First-principles data

HSE06 run on LiLa(CO3)2 (C2/c) finished: calculated least direct gap = 7.03 eV, calculated band gap with spin-orbit coupling = 6.95 eV
r²SCAN run on Li-Mg-Pb-Bi compound Li₃Mg₅PbBi₃ (R3m, No. 160), neutral missing magnesium atom, Mg-rich regime finished: formation energy = 1.31 eV
r²SCAN run on Nd-Au-In compound NdAuIn (P-62m, No. 189) finished: formation energy = -0.85 eV/atom
r²SCAN run on GdMo₅O₈ (gadolinium molybdenum oxide) (P2₁/c, No. 14) finished: shear modulus = 89 GPa, Young's modulus = 232 GPa